BTaO4 (F-43m) by PBEsol => Θ_D (elastic) 394.6 K
W3Ni2 (C2/m) by HSE06 => Θ_D (elastic) 373.0 K
Ca2ZnO3 (P-3m1) by LDA => Θ_D (elastic) 521.4 K
ordered Sn0.375Si0.625 (R3m) by PBEsol => Θ_D (elastic) 288.7 K
SrHOI (P6_3mc) by PBEsol => Θ_D (elastic) 209.2 K
Mg3CdO4 (Cmmm) by BEEF-vdW => Θ_D (elastic) 630.6 K
CuAu-type CuInS2 by r2SCAN => Θ_D (elastic) 290.0 K [expt.: CuInS2 (I-42d): Debye temperature = 273 K (T -> 0 K)]
TaPdAl (I4mm) by HSE06 => Θ_D (elastic) 377.1 K
HfAgGa (P-6m2) by PBEsol => Θ_D (elastic) 303.2 K
TiRu7 (Fmm2) by PBEsol => Θ_D (elastic) 531.8 K
Ni4In5Sn3 (P-43m) by LDA => Θ_D (elastic) 284.5 K
Sc2Ru3Sn (Cmmm) by HSE06 => Θ_D (elastic) 414.7 K
MgNb2O6 (Amm2) by HISS => Θ_D (elastic) 318.9 K
La2SSeH2 (P-3m1) by vdW-DF3-opt2 => Θ_D (elastic) 380.8 K
InAl7N5P3 (Pm) by PBEsol => Θ_D (elastic) 580.7 K
CoCu2Al3 (C2/m) by MACE-MPA-0 (machine-learned potential) => Θ_D (elastic) 430.7 K